Computed values

| compound | system | theory | remark | result |
|---|---|---|---|---|
| m-HfO₂(001) on a-SiO₂ | Hf atom (bonded to 6 O at 2.00 to 2.18 Å; 2.3 Å from the defect's centre; 1.1 Å into the monoclinic HfO2 from the interface) at an O vacancy (charge +2; 0.6 Å into the amorphous SiO2 from the interface) in a stack | HSE06 ΔSCF | atoms' shifts narrowly missed their lab check; one small model of the interface; atoms move off their sites; the frozen core made Hf's shifts 21% too large in test molecules | core-level Hf 4f binding-energy shift (relative to the same atom without the defect) 0.79 eV |
| monoclinic HfO₂ | Y_Hf–F_O center, charge 0, on the O site with 3 Hf at 2.04 to 2.14 Å, atom: Hf with 6 O at 2.04 to 2.22 Å and 1 F at 2.11 Å, 2.1 Å from the defect | HSE06 ΔSCF on r2SCAN geometries | such values missed their lab check, which had only other elements; the frozen core may make Hf's shifts 10 to 20% too large | core-level Hf 4f binding-energy shift (relative to the perfect crystal) 0.29 eV |